Task: estimate the DFT-r2SCAN result for a substitutional Sb impurity at the Sn site (SbSn) in a sheet of ordered Sn0.5Ge0.5Se2 (Sb doping level: 25%).
Answer: work function 5.52 eV

Task: estimate the r2SCAN+SOC result for RhZr4Ge (100) [I422] (13.1 Å thick layer).
Answer: density of states within about 0.2 eV of the Fermi level 0.985 states/eV per atom

Task: estimate the DFT-PBEsol result for a neutral Nb antisite on the Li site (NbLi) (site 1 of 3) in NbLi5O5 [C2/c] (44-atom host supercell) (remark: doubtful: the moment doesn't fit the electron count, so bands are partly filled on this k-mesh).
Answer: theoretical widest gap near the Fermi level 2.072 eV and theoretical gap between filled and empty levels 0.000 eV

Q: What does DFT-PBEsol give for Hf2TiCrC4 [C2/m]?
A: The formation energy is -0.63 eV per atom.